Crystal  System  Method  Remark  Result
gaseous Pd(CO)3  name: tricarbonylpalladium  ωB97M-V//ωB97X-D3(BJ)  not checked against measurements  vertical ionization potential 9.05 eV; adiabatic ionisation potential (AIP) 8.14 eV; vertical electron affinity 0.49 eV; adiabatic EA 0.60 eV; vertical photodetachment energy of the anion 0.77 eV
gaseous Mo(C2H4)(CO)3  name: tricarbonyl(ethylene)molybdenum  r2SCAN-D4//ωB97X-D3(BJ)  not checked against measurements  vertical ionization potential 7.91 eV; adiabatic ionisation potential (AIP) 7.75 eV; vertical electron affinity 1.38 eV; adiabatic EA 1.71 eV; vertical photodetachment energy of the anion 1.96 eV
gaseous ReF  name: rhenium monofluoride  B2GP-PLYP-D3(BJ)//ωB97X-D3(BJ)  not checked against measurements; includes a large, rough spin-orbit shift; a ground state's spin is unsure  vertical ionization potential 8.30 eV; adiabatic ionisation potential (AIP) 8.28 eV; vertical electron affinity 0.89 eV; adiabatic EA 1.16 eV
gaseous TaF2(OH)  name: difluoro(hydroxo)tantalum  r2SCAN-D4//ωB97X-D3(BJ)  not checked against measurements  vertical ionization potential 7.37 eV; adiabatic ionisation potential (AIP) 7.27 eV; adiabatic EA 0.57 eV; vertical photodetachment energy of the anion 0.92 eV
gaseous LiBr  name: lithium bromide  PBE0-D3(BJ)//ωB97X-D3(BJ)  not checked against measurements  vertical ionization potential 9.24 eV; adiabatic ionisation potential (AIP) 9.00 eV; vertical electron affinity 0.71 eV; adiabatic EA 0.75 eV; vertical photodetachment energy of the anion 0.79 eV
gaseous Zr(OMe)4(CO)  name: carbonyltetramethoxozirconium  PBE0-D3(BJ)//ωB97X-D3(BJ)  not checked against measurements  vertical ionization potential 8.98 eV; adiabatic ionisation potential (AIP) 8.42 eV; adiabatic EA 0.56 eV; vertical photodetachment energy of the anion 1.75 eV
gaseous SnCl3(OAc)  name: (acetato)trichlorotin  r2SCAN-D4//ωB97X-D3(BJ)  not checked against measurements  vertical ionization potential 10.57 eV; adiabatic ionization energy (AIE) including structural rearrangement of the cation 10.06 eV; vertical electron affinity 0.88 eV; adiabatic EA 2.36 eV; vertical photodetachment energy of the anion 3.60 eV
gaseous Ru(dmbd)(CO)2  name: dicarbonyl(2,3-dimethylbutadiene)ruthenium  r2SCAN-D4//ωB97X-D3(BJ)  not checked against measurements  vertical ionization potential 7.85 eV; adiabatic ionisation potential (AIP) 6.98 eV; vertical electron affinity 0.99 eV; adiabatic EA 1.36 eV; vertical photodetachment energy of the anion 1.55 eV
gaseous Fe(PF3)2  name: bis(trifluorophosphine)iron  r2SCAN-D4//ωB97X-D3(BJ)  not checked against measurements  vertical ionization potential 7.77 eV; adiabatic ionisation potential (AIP) 6.71 eV; vertical electron affinity 1.47 eV; adiabatic EA 1.76 eV; vertical photodetachment energy of the anion 1.97 eV
gaseous Ir(CO)(PH3)  name: carbonyl(phosphine)iridium  CCSD(T)//ωB97X-D3(BJ)  not checked against measurements  vertical ionization potential 7.85 eV; vertical photodetachment energy of the anion 2.08 eV
gaseous TaF4(OSiMe3)  name: tetrafluoro(trimethylsiloxo)tantalum  ωB97M-V//ωB97X-D3(BJ)  not checked against measurements  vertical ionization potential 11.10 eV; adiabatic ionization energy (AIE) including structural rearrangement of the cation 9.62 eV; adiabatic EA 0.81 eV; vertical photodetachment energy of the anion 2.24 eV
gaseous HfCl4(SMe2)  name: tetrachloro(dimethyl sulfide)hafnium  r2SCAN-D4//ωB97X-D3(BJ)  not checked against measurements  vertical ionization potential 9.52 eV; adiabatic ionisation potential (AIP) 8.76 eV; vertical electron affinity 0.42 eV; adiabatic EA 0.81 eV; vertical photodetachment energy of the anion 1.55 eV